Computed values

We ran HSE06 on monoclinic Ca2SiS4 (P21/m, monoclinic) and found that its theoretical smallest direct gap is 3.85 eV and its theoretical electronic band gap Eg with SOC included is 3.54 eV.
When cubic K2NpHfO6 (Fm-3m, cubic) is calculated with HSE06, the theoretical smallest direct gap is 3.73 eV.
When orthorhombic Tl3FeO6 (Cmc21, orthorhombic) is calculated with HSE06, the theoretical smallest direct gap is 0.59 eV.
We ran HSE06 on triclinic BaCuCo2F8 (P-1, triclinic) and found that its theoretical smallest direct gap is 3.47 eV.
When trigonal Sr3Mn2HfO9 (P-3m1, trigonal) is calculated with HSE06, the theoretical smallest direct gap is 3.35 eV and the theoretical electronic band gap Eg with SOC included is 3.16 eV.
When monoclinic Cs2GeO3 (P21/c, monoclinic) is calculated with r²SCAN, the theoretical smallest direct gap is 3.81 eV.
We ran HSE06 on BaAgCmSe3 (Cmcm) and found that its theoretical smallest direct gap is 2.40 eV and its theoretical electronic band gap Eg with SOC included is 1.99 eV.
We ran r²SCAN on tetragonal CmTeF (P4/nmm, tetragonal) and found that its theoretical smallest direct gap is 1.04 eV.
We ran r2SCAN+rVV10 on LiTl3U3S8 (R-3m) and found that its theoretical smallest direct gap is 0.61 eV and its theoretical electronic band gap Eg with SOC included is 0.34 eV.
When Li7Ca2CuN4 (Imm2) is calculated with HSE06, the theoretical smallest direct gap is 1.54 eV and the theoretical electronic band gap Eg with SOC included is 1.39 eV.
We ran HSE06 on monoclinic Zr(NH2)2F2 (C2/m, monoclinic) and found that its theoretical smallest direct gap is 4.35 eV and its theoretical electronic band gap Eg with SOC included is 4.23 eV.
We ran HSE06 on Li3CuFe2O6 (C2/m) and found that its theoretical smallest direct gap is 2.29 eV.
We ran HSE06 on monoclinic CrIrI6 (C2, monoclinic) and found that its theoretical smallest direct gap is 1.85 eV and its theoretical electronic band gap Eg with SOC included is 1.64 eV.
When Ag2WS4 (P-42m) is calculated with HSE06, the theoretical smallest direct gap is 2.08 eV, the theoretical electronic band gap Eg with SOC included is 1.84 eV and the theoretical direct gap Eg,dir with spin-orbit coupling included is 2.06 eV.
In experiments on LiNbO3 (R3c), the smallest direct gap is 4.0 eV (single crystal, 298 K, direct transition) and the optical gap is 3.8 eV (single crystal, onset of fundamental absorption, approximate). We ran HSE06 on monoclinic LiNbO3 (C2/c, monoclinic) and found that its theoretical smallest direct gap is 5.23 eV and its theoretical electronic band gap Eg with SOC included is 5.17 eV.
We ran r²SCAN on rhombohedral La(HCO2)3 (R3m, rhombohedral) and found that its theoretical smallest direct gap is 4.79 eV.
We ran HSE06 on RbKMn2Br6 (C2/c) and found that its theoretical smallest direct gap is 4.88 eV.
When monoclinic Gd5As2O10Cl (C2/m, monoclinic) is calculated with r²SCAN, the theoretical smallest direct gap is 3.66 eV.
When triclinic C9H13ClN2O5 (P-1, triclinic) is calculated with HSE06, the theoretical smallest direct gap is 4.12 eV and the theoretical electronic band gap Eg with SOC included is 4.05 eV.
We ran HSE06 on trigonal Cs2LaCeSe4 (P-3m1, trigonal) and found that its theoretical smallest direct gap is 2.97 eV.
When orthorhombic Cs3FeO4 (Imm2, orthorhombic) is calculated with r2SCAN+U, the theoretical smallest direct gap is 0.98 eV.
When triclinic Tl2AgVBr6 (P-1, triclinic) is calculated with r2SCAN+U+rVV10, the theoretical smallest direct gap is 1.31 eV and the theoretical electronic band gap Eg with SOC included is 1.24 eV.
When tetragonal Sm2Fe2O3Se2 (I4/mmm, tetragonal) is calculated with HSE06 (remark: 4f levels left out), the theoretical smallest direct gap is 2.97 eV.
When monoclinic Ba3TiMo2O9 (C2, monoclinic) is calculated with HSE06, the theoretical smallest direct gap is 1.40 eV.